Calculated properties

V2Ag6C in R-3m, (0001) surface plane
functional: r2SCAN meta-GGA
work function Φ: 4.30 eV

Ni7Nb16VO48 in C2
functional: r2SCAN+U
G: 75 GPa
elastic modulus: 197 GPa

Zr6Ni16Si7 in Fm-3m
functional: r2SCAN meta-GGA
ρ: 7.57 g/cm^3
decomposition energy ΔEd (compound minus competing phases): -89 meV atom⁻¹
cohesive energy: 5.66 eV/atom
Fermi-level density of states: 0.57 per eV per atom

Ag8ZnAl7O16 in R-3m, (01-12) surface plane, slab: large
functional: the study of adsorption in BEEF-vdW (on RPBE's structures)
BEEF-vdW ensemble spread of the O* binding energy: 0.12 eV
BEEF-vdW ensemble standard deviation of the OOH adsorption energy: 0.34 eV
standard deviation of E_ads(O) − E_ads(OOH) over the BEEF-vdW ensemble: 0.29 eV